Computed values

## ScLaCCl2 (No. 11)
G0W0 with spin-orbit coupling results
computed VBM–CBM gap: 1.79 eV

## Mn7WP12O48 (No. 1)
r2SCAN meta-GGA results
computed VBM–CBM gap: 0.00 eV